Simulation summary

According to HSE06, an Au-on-Ga substitution in GaN (charge +1, spin 3/2, about C3v symmetry, nucleus: Ga with 4 N at 1.93 to 1.95 Å, 3.24 Å from the atom with the most spin, mean of 6 alike) (remark: the isotropic part lacks core polarization) has a Fermi contact term for ⁶⁹Ga of -18.9 MHz and a ⁶⁹Ga anisotropic hyperfine parameter b (A∥ = a + 2b) of -0.65 MHz.
At the rev-vdW-DF2 level, Al(CH₃CH(CH₂)CH₃)2(EtCp)(a) → Al(CH₃CH(CH₂)CH₃)(EtCp)(a) + CH₃CH(CH₂)CH₃(a) on aluminum-terminated RuAl(100) (remark: this method missed its lab check; an adsorbate's ring lies on the surface, and has nearly left its metal) shows an activation energy from the adsorbed reactant of 0.44 eV.
According to r²SCAN+rVV10, one N2 molecule in amorphous Y2O3 (at one cell's lowest site, centred 2.06 Å from the nearest atom of the undisturbed glass, closest contact N to O 2.49 Å) (remark: not checked against measurements; a learned potential made the glass; bonds of the glass change) has an energy of solution from the gas phase (negative if energetically favourable) of 0.99 eV and a zero-point energy (ZPE) contribution to the energy of solution of 0.07 eV.
At the HSE06 level, a Hf atom (bonded to 6 O at 1.94 to 2.45 Å and 1 S at 2.74 Å; bonded to the added S; 3.4 Å into the amorphous HfO2 from the interface) at an O vacancy with added S (charge +2; 2.6 Å into the amorphous HfO2 from the interface) in a stack of bilayer of a-HfO₂ on top of a-In₂O₃ (remark: one small model of the interface; includes a wider rearrangement of the stack) shows an IAO atomic charge of hafnium in the electronic ground state of 1.43 e.
At the r²SCAN-D4//ωB97X-D3(BJ) level, the gas-phase ion-pair formation e⁻ + MoCl2(NCMe)2 → MoCl(NCMe)2⁺ (rearranged) + Cl⁻ + e⁻ (NCMe: acetonitrile) (remark: not checked against measurements) shows a thermochemical threshold E_th(0 K) of 6.10 eV.
According to r²SCAN on HSE06 geometries, In on Zr's site in monoclinic ZrO2 in P21/c (charge 0, spin 1/2, about C1 symmetry, nucleus: Zr with 7 O at 2.09 to 2.20 Å, 2.09 Å from the atom with the most spin) (remark: a lower, rearranged state exists; the isotropic part is numerically unsure by about 3 MHz; the isotropic part lacks core polarization; in a test radical the isotropic part was over 25% off the all-electron value) has an isotropic hyperfine parameter a for zirconium-91 of 11.8 MHz.
According to HSE06 on r²SCAN geometries, an O atom (neighbours Ga at 1.85 Å (which has 5 O), Ga at 1.86 Å (3 O), Ga at 1.88 Å (5 O); 2.91 Å from the defect) at interstitial H (charge -1; as H on metal; nearest metals Ga at 1.5 Å, Ga at 2.2 Å, Ga at 2.6 Å, Ga at 3.2 Å and Ga at 3.3 Å) in amorphous oxide of In and Ga in the atomic ratio 1:5 (remark: such values missed their lab check; a learned potential made the glass; usually not the lowest form at this charge) has an oxygen-17 quadrupolar coupling C_Q of 5.46 MHz and an electric field gradient asymmetry parameter of 0.13.
According to transition-state theory on HSE06//r²SCAN+rVV10 with r²SCAN+rVV10's prefactor, a lone Pd adatom on an octahedrally coordinated (1T) PtSe₂ monolayer (remark: the same calculation in r2SCAN+rVV10 missed its lab check on barriers) has a site-to-site jump frequency per path along the easiest direction at 25 °C of 6.5e+09 s⁻¹, a site-to-site jump frequency per path along the easiest direction at 100 °C of 2e+10 s⁻¹ and a site-to-site jump frequency per path along the easiest direction at 250 °C of 6.9e+10 s⁻¹.
According to transition-state theory with Eckart tunneling on ωB97M-V//ωB97X-D3(BJ), the gas-phase ligand exchange ScCl3 + Si(CH3)3(N(CH3)2) → Sc(N(CH3)2)Cl2 + SiCl(CH3)3 (remark: not checked against measurements; overstated, as the saddle lies below the reactants; the pair may be trapped as a complex) has a log₁₀ reaction probability per collision (100 °C, high-pressure limit) of -8.2, a log₁₀ reaction probability per collision (200 °C, high-pressure limit) of -7.9, a log₁₀ reaction probability per collision (300 °C, high-pressure limit) of -7.7 and a log₁₀ reaction probability per collision (400 °C, high-pressure limit) of -7.6.
At the r²SCAN on r²SCAN+rVV10 geometries level, a C atom (in a molecule with no bond to the surface; bonded to O and 2 C) of intact adsorbed acetone on OH/H-terminated Si(100)-(2×1) (one of each per dimer, all OH on the same side of the dimer row) (adsorption density 0.85 nm⁻²) (remark: the surface is metastable, as it has a lower form; at best metastable, as a reacted form is lower; less sure, as electrons probably drifted into a level that the hole pulls down; a charge-transfer final state, so the main line may lie higher) shows a final-state Bader charge of C, including the core-hole charge of -0.16 e and a ΔN_Bader of the adsorbate (core-hole state minus ground state, overestimates charge transfer) of 0.71.
According to a mean-field microkinetic model on optB88-vdW//rev-vdW-DF2 (worse than guessing on published processes), thermal ALD of TiSi on Si-terminated TiSi(210) (axes b < c < a) from Ti(CH3)2Cp2, then SiH3CH3 (doses: 10 Pa for 2 s then 100 Pa for 10 s, with 5 s purges) (remark: this model missed its lab check; growth from the precursor alone may be false; the model has no sink for the precursor's carbon, so any that stays limits growth; no growth of TiSi, with solid C favoured; that may be false, as this functional puts deposition too far uphill) has a net per-cycle Si growth at 100 °C of 0.00 atoms/nm², a net per-cycle Ti growth at 100 °C of 0.00 atoms/nm², a net per-cycle Si growth at 300 °C of 0.00 atoms/nm² and a net per-cycle Ti growth at 300 °C of 0.00 atoms/nm².
At the rev-vdW-DF2 level, an ordered monolayer of the alkyne C12H5F17 (R-C≡CH → RCC* + ½ H2, R = 1H,1H,2H,2H-perfluorodecyl) on pristine Ru(0001) (grafting density 2.65 molecules/nm², 1 per simulation cell) (remark: not checked against measurements) shows an average reaction energy per adsorbate (uncoated surface and gas as reference, negative = favourable) of -3.29 eV, a grafting energy per unit area from the vapour onto the ungrafted surface (negative = favourable) of -8.7 eV/nm² and a surface work function prior to functionalisation of 5.35 eV.
At the r²SCAN+rVV10 level, the band of the Si-N stretch of NH2 bonded to Si (mixed with the Si-N stretch of NH2 bonded to Hf and Si; 2 modes per cell) at the reacting site before the step N-HfCl2(NH2)* + NH3 → N-HfCl(NH2)2* + HCl (earlier: HfCl4 binds at N-H and loses Cl as HCl, then NH3 replaces the grafted group's Cl with NH2, releasing HCl) on NH₂/NH-terminated β-Si₃N₄(0001) (6.0 NH₂ nm⁻², 6.0 NH nm⁻²) (1.5 nm² supercell) (remark: such values missed their lab check in r2SCAN+rVV10; less sure, as it couples to atoms that were held) shows an intensity-weighted average harmonic wavenumber of 815 cm^-1 and a harmonic band position after H → D exchange of 788 cm^-1.
At the TASK level, oxygen vacancy (V_O) close to the interface between amorphous Y₂O₃ and amorphous SiO₂ (interface 1, depth 2.7 Å into a-Y₂O₃, 4 yttrium neighbors) (remark: one site in one model; a nearby site is lower; a lower state of another sort isn't counted; the same calculation in HSE06 missed its lab check) shows a U_eff (q = 0) of 0.61 eV.
At the HSE06 level, a vacancy–vacancy defect pair (V_O–V_Hf) in m-HfO₂ (3-fold Hf-coordinated O site, mean distance 2.08 Å, total magnetic moment 1 μB for q = +1 and 0 μB for q = 0) shows an E(0/+) - E_VBM of 1.44 eV and an E_CBM - E(0/+) of 4.28 eV.
According to r²SCAN, an extra W atom in hydrogenated amorphous silicon carbide (SiC:H) with 42% H (charge 0, mean over cells) (remark: not checked against measurements; the glass is a bond-switching model; a lower path may be missing; an electronic state is unsure; a saddle is unconfirmed) has a barrier for 10 Å migration out of its deepest site of 7.49 eV.